As-site Pb (Pb_As) (site 4 of 6) in BaAs2 in Pc, no. 7 (1 in 24) was studied in BEEF-vdW, where its total magnetization of the cell equals 0.997 μB and its max. atomic spin moment ms equals 0.163 μB.